Simulation summary

crystal & symmetry & case & theory & remark & surface energy [J/m2] \\
\hline
B1 Nb1 O4 (110) surface & F-43m & slab thickness = 13.4 Å & SevenNet-l3i5 (machine-learned potential) & - & 1.54 \\
Al2 Cu1 Ga1 Hf3 Rh2 (010) surface & Amm2 & slab thickness = 6.2 Å & HISS & doubtful: it includes the strain energy of another functional's geometry & 2.41 \\